{"formula": "CsSnClIBr", "sg": "P4/mmm", "case": "2 + 2 superlattice", "xc": "PBE", "formation energy per atom [eV/atom]": -1.27}